Calculated properties

Cr3Si-type OsNb3, r2SCAN structure / r2SCAN + SOC / ρ₀λ figure of merit in the constant-mean-free-path approximation 11.1 ×10⁻¹⁶ Ω m²
Cu_Al substitution at the CSL Σ9 (221)[1-10] symmetric tilt boundary in RuAl (CsCl structure), one solute atom per 0.80 nm² / PBEsol (remark: not checked against measurements) / impurity segregation energy at the most favourable site with respect to a substitutional lattice site in bulk RuAl (negative = exothermic) -0.36 eV
diamond cubic Si [Fd-3m], complex formed by the fluorine interstitial and a single vacancy, charge 0, spin 1/2, about Cs symmetry, nucleus: F with 1 Si at 1.64 Å, part of the defect, 2.88 Å from the atom with the most spin / PBEsol on HSE06 geometries (remark: in a test radical the isotropic part was over 25% off the all-electron value) / a_iso(¹⁹F) 83.1 MHz / ¹⁹F axial hyperfine parameter (A∥ − a_iso)/2 10.7 MHz
the gas-phase dissociation Ir(CNMe) → Ir + CNMe, CNMe: methyl isocyanide / r2SCAN-D4//ωB97X-D3(BJ) (remark: not checked against measurements) / bond dissociation energy at 0 K 3.11 eV
Cd2Hg [I4/mmm], r2SCAN structure / LAK + Boltzmann transport with a constant mean free path (remark: not checked against measurements) / Δρ⊥/ρ0 (orbital, averaged over three axes, Bλ = 100 T·nm) 2.3 % / Δρ⊥/ρ0 (orbital, averaged over three axes, Bλ = 1000 T·nm) 46 % / orbital Δρ/ρ (B ∥ I, three-axis average, Bℓ = 100 T nm) 1.6 % / orbital Δρ/ρ (B ∥ I, three-axis average, Bℓ = 1000 T nm) 24 %
anatase TiO2, germanium at the titanium position, charge +1, spin 1/2, about Cs symmetry / PBEsol on HSE06 geometries / spin population summed over all Ge atoms -0.01 electrons / spin population summed over all O atoms 1.06 electrons / spin population summed over all Ti atoms -0.05 electrons
alpha-quartz SiO2 [P3221], interstitial O, net spin 1 μB at charge +1 and 0 μB at charge 0, in a metastable form at charge +1 / r²SCAN (remark: this method missed its lab check) / (+/0) CTL above the VBM 0.26 eV / (+/0) CTL below the CBM 6.35 eV
gas-phase reaction SiCl3OCH(CH3)2 → SiCl3OCHCH3 + CH3 / optB88-vdW//PBE0-D3(BJ) (remark: not checked against measurements) / ΔrH(298 K) 354.8 kJ/mol
bare Ru(0001), surface Ru atom (bonded to 9 Ru, and to N of the adsorbate; 0.1 Å above the adsorbate-free surface's top heavy atom) beside intact adsorbed NF3, coverage 0.99 per nm² / RPBE ΔSCF on r2SCAN+rVV10 geometries (remark: its lab check passed, but had no case like this; at best metastable, as a reacted form is lower) / Ru 3d5/2 binding energy (referenced to the Fermi level, calibrated to one measured line) 279.81 eV / Ru 3d5/2 binding energy shift relative to the substrate peak -0.18 eV
β-Si3N4(0001) covered with NH2 (6.0 nm⁻²) and NH (6.0 nm⁻²), band of the antisymmetric C-H stretch of CH3 bonded to C (6 modes per cell) at the reacting site after the step N-H* + Hf(NEtMe)4 → N-Hf(NEtMe)3* + HNEtMe, 1.5 nm² cell / rev-vdW-DF2 (remark: such values missed their lab check in r2SCAN+rVV10; the product may have lower forms) / intensity-weighted centroid of the harmonic frequencies 3002 cm-1
the aqueous cleavage of the Si-O bond of Si(OSiH3)3-OSiH3 (a cluster model of SiO2) by F⁻, 3 further explicit waters, etchant at 1 mol/L, associative path / B3LYP-D4/C-PCM (remark: this method missed its lab check) / free energy rise between the two structures that determine the ωB97M-V barrier (25 °C) 95.8 kJ/mol
InGaZnO4 (amorphous, quench rate = 3 K/ps), H atom (of a hydroxyl; nearest O at 0.992 and 1.79 Å; its O has Ga at 1.85 Å (which has 4 O), Ga at 2.14 Å (5 O)) at interstitial H (charge +1; as a hydroxyl; nearest metals Ga at 2.3 Å, Ga at 2.6 Å, In at 2.8 Å, In at 3.1 Å and In at 3.1 Å) / r²SCAN (remark: such values missed their lab check, which had only other elements; a learned potential made the glass) / C_Q (e²qQ/h) of ²H 0.214 MHz / ηQ 0.09
amorphous Al2O3 with 7.2 × 10¹⁴ F atoms/cm², reaction F* + MoOCl4 → MoOFCl4* (bound by one of its O in the place of that F), 1.11 nm² cell / optB88-vdW//r2SCAN+rVV10 (remark: r2SCAN+rVV10 missed its lab check on barriers; one patch of a glass that a learned potential made; the slab has a lower form) / energy of the transition state with respect to the separated reactants -0.25 eV
hydroxylated bixbyite In2O3(111), OH_br density = 3.4 nm⁻² (br = bridging), reaction OH* + CF3COOH → O2CCF3* + H2O (surface group's replacement), 1.78 nm² cell / r2SCAN+rVV10 (remark: not checked against measurements) / energy of reaction from isolated reactants to isolated products, at the best site identified -1.20 eV
Ni3Hf [R-3m], r2SCAN structure / HSE06 / ρλ along the a axis at constant λ 49.0 ×10⁻¹⁶ Ω m² / c-axis ρ₀λ figure of merit in the constant-mean-free-path approximation 21.4 ×10⁻¹⁶ Ω m² / constant-mean-free-path ρλ (harmonic mean over the three principal axes) 34.3 ×10⁻¹⁶ Ω m²
cubic aluminium [Fm$\bar{3}$m], Bi substituting for Al at an intrinsic stacking fault (ISF) on (111) / RPBE on rescaled r2SCAN geometries (VASP) (remark: not checked against measurements) / E_seg at the site nearest the fault plane, negative for binding -0.158 eV
Al(iPr-amd)Cl2* → AlCl2* + iPr-amd* on Al/Co-terminated CoAl(110), iPr-amd: N,N'-diisopropylacetamidinate / rev-vdW-DF2 / d(Al–N) at the transition state for the bond being cleaved 2.54 Å / transition-state imaginary-mode wavenumber with immobile slab atoms, sign dropped 104 cm-1 / net Bader charge on the adsorbate in the activated complex -0.36 e / ΔE_ZPE‡ for the forward reaction -0.02 eV
hydroxylated monoclinic HfO2(-111), with 2.3 terminal OH and 2.3 bridging OH per nm², band of the antisymmetric Hf-O stretch of O bonded to two Hf (mixed with the antisymmetric Hf-O stretch of O bonded to three Hf; one mode per cell) at the reacting site after the step (O)2HfCl2* + H2O → (O)2HfCl(OH)* + HCl (earlier: HfCl4 binds at O-H and loses Cl as HCl, then the grafted group loses Cl as HCl to another O-H), 1.3 nm² cell / rev-vdW-DF2 (remark: such values missed their lab check in r2SCAN+rVV10; the product may have lower forms) / wave number (harmonic) 707 cm-1
pristine (100) surface of TiN, reaction [C3H7O]* + Ru(EtCp)2 → EtCp* + [C3H7O]Ru(EtCp) (Ru(EtCp)2 = bis(ethylcyclopentadienyl)ruthenium) at a full inhibitor layer of isopropanol (bound by iPrOH → C3H7O* + ½ H2; 5.0 per nm²), 1.78 nm² cell, gas at 10 Pa / transition-state theory on rev-vdW-DF2//r2SCAN+rVV10 (remark: not checked against measurements; from a constrained structure, not a true saddle; its electronic state is in doubt; the final products' energy is unknown; with estimated vibrations) / log10 of the site-normalized net reaction rate in s⁻¹ at 150 °C, with competing channels neglected -101.9 / log10 of the site-normalized net reaction rate in s⁻¹ at 250 °C, with competing channels neglected -82.6 / log10 of the site-normalized net reaction rate in s⁻¹ at 350 °C, with competing channels neglected -69.5
2H-MoSe2, aluminum interstitial / G0W0@r2SCAN + r2SCAN+rVV10 relaxation energies (remark: a lower state may be missing; not converged with the cell's size; not checked against measurements) / (2+/+) CTL above the VBM 0.18 eV
gas-phase reaction Al(MeCp)Cl2 → AlCl2 + MeCp / a collision-limit estimate on PBE0-D3(BJ) with Lindemann falloff (remark: not checked against measurements) / log10 of the upper limit to the rate constant in s⁻¹ at 300 °C in 100 Pa of N2 -9.7
O-site F in amorphous In-Zn mixed oxide ([In]:[Zn] = 1:5), at an O site originally bonded to Zn at 1.94 Å, Zn at 1.94 Å, Zn at 2.03 Å, Zn at 2.14 Å / r²SCAN (remark: a learned potential made the glass; not checked against measurements; one site in one model; in a larger cell the conduction band may take its electrons) / (+/−) CTL below the CBM -1.02 eV
W adatom on a free-standing 1H-MoS2 monolayer with a V_S2 column vacancy (top and bottom S of the same column missing) / rev-vdW-DF2 on r2SCAN+rVV10 geometries (remark: the same calculation in r2SCAN+rVV10 missed its lab check) / binding strength at the deepest site, measured from the isolated atom (positive if bound) 5.72 eV / ΔETS for atom permeation, referenced to the gas-phase atom -2.89 eV / energy change from an adatom on the pristine sheet to the most stable site -3.58 eV / ΔETS for passing through the sheet (ref. adatom on pristine sheet) -0.75 eV
isolated neutral Be–Be atom pair, lowest electronic state found, the interaction energy over the bare nuclei's repulsion / scalar-relativistic r2SCAN (remark: not checked against measurements) / screening function at an interatomic distance of 0.05 Å 0.763 / screening function at an interatomic distance of 0.07 Å 0.693 / screening function at an interatomic distance of 0.1 Å 0.608 / screening function at an interatomic distance of 0.125 Å 0.552 / screening function at an interatomic distance of 0.15 Å 0.505 / screening function at an interatomic distance of 0.2 Å 0.425